Simulation summary

PBE0-D3(BJ)//ωB97X-D3(BJ) predicts that O<sub>2</sub>CH⁻ formation from Mo(O<sub>2</sub>CH)<sub>3</sub> by gas-phase DEA with loss of neutral Mo(O<sub>2</sub>CH)<sub>2</sub> (remark: not checked against measurements) has a thermochemical threshold energy at 0 K of 0.61 eV.

r2SCAN+rVV10 predicts that the reaction PH3(g) → PH2* + H* (dissociative adsorption; PH2 goes to the Ge atom and H to the Sn atom) at neighbouring atoms of two dimers in one row (bare Ge and bare Sn) on clean Ge(001) 2×1 (2.56 nm² supercell) has a zero-point correction to the activation barrier (from the adsorbed state) of -0.13 eV, a zero-point correction to the transition-state energy (relative to the separated reactants) of -0.05 eV, a zero-point correction to the adsorption energy before reaction of 0.08 eV and a zero-point correction to the reaction energy (from the separated reactants to the product) of 0.01 eV.

ωB97X-D3(BJ) gives the TS of the protolysis SiCl<sub>4</sub>(g) + HN(CH<sub>3</sub>)<sub>2</sub>(g) → SiCl<sub>3</sub>N(CH<sub>3</sub>)<sub>2</sub>(g) + HCl(g) (on the singlet potential energy surface) a Si-Cl distance (breaking bond) of 2.96 Å, a Si-Cl Mayer bond order (breaking bond) of 0.28, a H-N distance (breaking bond) of 1.10 Å, a H-N Mayer bond order (breaking bond) of 0.69, a Si-N distance (forming bond) of 1.83 Å and a Si-N Mayer bond order (forming bond) of 0.91.

scalar-relativistic LDA predicts that the isolated neutral Sn–Tl diatomic system (collision: head-on, energy: CM frame, electronic state: lowest found) (remark: not checked against measurements; lacks spin-orbit coupling, which matters here) has a distance of closest approach (at 1 eV) of 2.085 Å, a distance of closest approach (at 3 eV) of 1.973 Å, a distance of closest approach (at 10 eV) of 1.777 Å, a distance of closest approach (at 30 eV) of 1.549 Å and a distance of closest approach (at 100 eV) of 1.279 Å.

r2SCAN+rVV10 predicts that the clean Pt(111) surface with adsorbed ethanol (undissociated, 0.94 molecules/nm²) has a net Bader charge on the adsorbate of 0.11 e and a work function change on adsorption of -0.91 eV.

binary-encounter-Bethe (BEB) theory on Hartree-Fock orbitals with an ωB97M-V threshold predicts that gaseous ZnEt(OH) (name: ethyl(hydroxo)zinc) (remark: not checked against measurements) has an electron-impact ionization rate coefficient (Maxwellian electrons, kT = 2 eV) of 1.8e-16 m³/s, an electron-impact ionization rate coefficient (Maxwellian electrons, kT = 3 eV) of 1.6e-15 m³/s, an electron-impact ionization rate coefficient (Maxwellian electrons, kT = 5 eV) of 1.1e-14 m³/s and an electron-impact ionization rate coefficient (Maxwellian electrons, kT = 10 eV) of 6.2e-14 m³/s.

RPBE//r2SCAN+rVV10 gives the ligand transfer Cl* + Si(CH3)3(NMe2) → NMe2* + SiCl(CH3)3, which hands NMe2 to a top Ni atom (originally bonded to 5 Cl) on NiCl2(10-14) (1.44 nm² cell) (remark: not checked against measurements; its electronic state is in doubt) a reaction energy (from the separated reactants to the adsorbed products, before desorption) of 1.19 eV.

HSE06-D3(BJ)//r2SCAN+rVV10 with a CCSD(T) cluster correction gives the etch step (*O)3SiF + CH3F(g) → (*O)2SiF2 + *OCH3 (CH3F breaking the Si-O back bond) on hydroxylated α-cristobalite SiO<sub>2</sub>(101) (4.9 OH/nm², single silanols) (cell area 1.63 nm²) (remark: not checked against measurements) an adsorption energy before reaction (negative if bound) of -0.41 eV and a reaction energy (from the separated reactants to the product) of 0.22 eV.

r2SCAN+rVV10 predicts that antipolar orthorhombic (Pbca) ZrO2 with Ce on 12.5% of the cation sites, with the dopants filling adjacent cation planes in turn, normal to the polar phase's c axis (stress-free, Zr28Ce4O64 cell) has an effective coordination number of Ce of 6.8, a mean bond length of Ce of 2.271 Å, an effective coordination number of Zr of 6.8, a mean bond length of Zr of 2.154 Å, an effective coordination number of O of 3.4 and a mean bond length of O of 2.163 Å.

transition-state theory on rev-vdW-DF2//r2SCAN+rVV10 gives the reaction H* + H* → H2(g) (recombinative desorption) at the two atoms of one dimer (Si-H and Si-H) on H-terminated Si(001)-(2×1) under −1.5% in-plane strain (2.29 nm² supercell) (remark: r2SCAN+rVV10 missed its lab check on barriers) a log10 of the rate constant of crossing the barrier in s⁻¹ (400 °C) of -5.0, a log10 of the rate constant of crossing the barrier in s⁻¹ (600 °C) of -0.8, a log10 of the rate constant of crossing the barrier in s⁻¹ (800 °C) of 1.9 and a log10 of the rate constant of crossing the barrier in s⁻¹ (1000 °C) of 3.7.

r²SCAN gives an O atom (bonded to 1 In and 2 Ga; 3.11 Å from the defect) (the lower in shift of 2 such) at an O vacancy (charge 0; the missing O was bonded to 2 In and 1 Ga; nearest metals In at 2.4 Å, In at 2.5 Å, Ga at 3.1 Å, Ga at 3.4 Å and In at 3.5 Å) in InGaZnO<sub>4</sub> (amorphous, low density, 5.24 g/cm³) (remark: not checked against measurements; a learned potential made the glass; with the core hole its sign may differ) an initial-state O 1s binding-energy shift (relative to its element's mean in the defect-free film) of -0.22 eV and an initial-state O 1s binding-energy shift (relative to the same atom without the defect) of -0.61 eV.

DLPNO-CCSD(T)/CBS//B3LYP-D4 plus ωB97M-V/SMD solvation gives the aqueous cleavage of the Si-N bond of Si(NHSiH3)2(NH2)-NH2 (a cluster model of silicon nitride) by acid hydrolysis with H3O⁺ (3 further explicit waters, etchant at 1 mol/L, associative path) (remark: this method missed its lab check) a Gibbs energy of the reactant complex relative to the separated reactants (25 °C) of -14.6 kJ/mol, a Gibbs energy of the first intermediate relative to the separated reactants (adduct, 25 °C) of -8.0 kJ/mol, a Gibbs energy of the second intermediate relative to the separated reactants (adduct, 25 °C) of 4.8 kJ/mol, a Gibbs energy of the third transition state relative to the separated reactants (2 H transfers, 25 °C) of 7.2 kJ/mol, a Gibbs energy of the third intermediate relative to the separated reactants (adduct, 25 °C) of -55.8 kJ/mol and a Gibbs energy of the fourth transition state relative to the separated reactants (Si-N breaks, 25 °C) of -40.8 kJ/mol.

r2SCAN with HSE06 band edges gives interstitial Cl in ceria (CeO2) (Fm-3m) (remark: a lower state may be missing; a further charge may be stable) a highest stable charge of 5 e and a lowest stable charge of -1 e.

r²SCAN gives a nearest-neighbor Na<sub>Zn</sub>–H<sub>i</sub> pair in zinc oxide (ZnO) (minimum-energy configuration at every charge state) (remark: not checked against measurements) a relaxation volume (charge 0) of 9.0 Å³, a slope of the formation energy with tensile biaxial strain in the (001) plane (charge 0) of -85 meV/%, a slope of the formation energy with tensile strain under uniaxial stress along [100] (charge 0, minimum over orientations) of -28 meV/% and a slope of the formation energy with tensile strain under uniaxial stress along [100] (charge 0, maximum over orientations) of -20 meV/%.

PBE0-D3(BJ) gives the gas-phase reaction NbCl4(NHtBu) → NbCl4 + NHtBu (remark: not checked against measurements) a bond dissociation enthalpy at 298 K of 251.9 kJ/mol and a reaction entropy at 298 K and 1 bar of 194 J/(mol K).

PBE0-D3(BJ)//ωB97X-D3(BJ) gives F⁻ formation from gaseous WFCl by electron-induced ion-pair dissociation, leaving WCl⁺ (remark: not checked against measurements; a ground state's spin is unsure) a thermochemical threshold energy at 0 K of 10.40 eV.

r2SCAN+rVV10 predicts that the reaction Si-F + HBr → Si-Br + HF of one molecule with one Si-F bond in amorphous silicon oxyfluoride (SiOF) whose F atomic fraction is 7% (represented by Si<sub>36</sub>F<sub>8</sub>O<sub>68</sub>) (single site chosen for low product energy, bond length: 1.58 Å, attacked Si coordination: 1 F + 3 O, leaving F coordination: 1 Si) (remark: this method missed its lab check on reaction energies; the glass is a bond-switching model) has a free energy of reaction (each gas at 1 bar, with the by-product removed to the gas, 25 °C) of 0.55 eV, a free energy of reaction (each gas at 1 bar, with the by-product removed to the gas, 400 °C) of 0.55 eV and a free energy of reaction (each gas at 1 bar, with the by-product removed to the gas, 900 °C) of 0.54 eV.

HSE06 gives a-Al<sub>2</sub>O<sub>3</sub>/a-InGaZnO<sub>4</sub> interface with a nearby oxygen vacancy (layer: amorphous InGaZnO<sub>4</sub>, distance from interface 1: 0.2 Å, bonded atoms: 1 Al + 1 Ga + 1 Zn) (remark: one site in one model; one charge is only metastable; the glass itself may hold the carrier; a lower structure may be missing; this method missed its lab check; includes rebonding) a mass-weighted displacement ΔQ between the charge states (+2/0) of 17.2 amu^½ Å.

ωB97M-V without VV10//ωB97X-D3(BJ) gives gaseous TiCl2(NMe2) (name: dichloro(dimethylamido)titanium) a dipole moment of 3.72 D.

ωB97M-V/C-PCM//B3LYP-D4 predicts that HCl-mediated Ge–O bond scission in the GeO<sub>2</sub> model cluster Ge(OH)F<sub>2</sub>-OGe(OH)<sub>3</sub> in water (microsolvated by 3 additional H2O, c(preassociated etchant) = 1 mol/L, associative path) (remark: this method missed its lab check) has a Gibbs energy of the reactant complex relative to the separated reactants (25 °C) of 21.7 kJ/mol, a Gibbs energy of the first transition state relative to the separated reactants (Ge-Cl forms, 25 °C) of 16.6 kJ/mol, a Gibbs energy of the first intermediate relative to the separated reactants (adduct, 25 °C) of -8.5 kJ/mol, a Gibbs energy of the second transition state relative to the separated reactants (Ge-O forms and H transfer, 25 °C) of 8.6 kJ/mol, a Gibbs energy of the second intermediate relative to the separated reactants (adduct, 25 °C) of -11.8 kJ/mol and a Gibbs energy of the third transition state relative to the separated reactants (2 H transfers, 25 °C) of 2.8 kJ/mol.

scalar-relativistic r2SCAN predicts that the isolated neutral Ne–Rh diatomic system (lowest-energy spin-unrestricted solution found) (remark: spin-contaminated, so the true ground state's may differ) has a net number of unpaired spins (1.8 Å apart) of 1.

r2SCAN+rVV10//rev-vdW-DF2 gives the elementary step Al(CH<sub>3</sub>)* + * → Al* + CH<sub>3</sub>* on RhAl(110) (Al/Rh termination) (remark: the same calculation in rev-vdW-DF2 missed its lab check) an activation barrier from the adsorbed reactant of 1.58 eV.

ωB97M-V/SMD//B3LYP-D4 gives the aqueous cleavage of the Si-B bond of Si(OH)3-BH3⁻ (a cluster model of boron-doped silicon) by water (microsolvated by 3 additional waters, in pure water, direct adduct-free channel) (remark: this method missed its lab check; the change with temperature is unreliable) a Gibbs energy barrier at 80 °C (largest rise from the reactants or any minimum reached first) of 155.5 kJ/mol, a log10 of the Eyring rate per bond in s⁻¹ (80 °C, in pure water) of -10.1, a Gibbs energy barrier at 160 °C (largest rise from the reactants or any minimum reached first) of 170.3 kJ/mol and a log10 of the Eyring rate per bond in s⁻¹ (160 °C, in pure water) of -7.6.

r2SCAN+rVV10 gives a vacuum-separated ZrO<sub>2</sub> (011) slab containing 8 cation planes and constructed from the non-centrosymmetric orthorhombic structure (space group Pca2_1) (polar axis ∥ c, 1 × (O → N at the P+ surface, O → F at the P− surface)/38 Å²) (remark: not checked against measurements) a surface stress along the cell's 5.27 Å edge (positive if tensile) of 0.00 N/m, a surface stress perpendicular to the cell's 5.27 Å edge (positive if tensile) of 5.09 N/m and a magnitude of the shear surface stress along the cell's 5.27 Å edge of 0.31 N/m.